Computed values

Calculations on the (10-10) surface of NiPd (space group P-3m1) (9.3 Å film) with PBE yield a mean nearest-neighbour distance of 2.494 Å, a separation of the film's two opposite outermost atomic planes of 7.862 Å and a shortest interatomic distance d_min of 2.406 Å.